Simulation summary

Al(N(CH3)2)2I adsorbed on Al/Cu-terminated θ-CuAl2(101); rev-vdW-DF2; ΔE_ZPE upon adsorption: 0.06 eV; Bader charge on the adsorbate (net): -0.40 e; adsorbate-induced work function change, one adsorbate per 1.41 nm²: -0.36 eV; ω_max of the adsorbate (harmonic): 3034 cm-1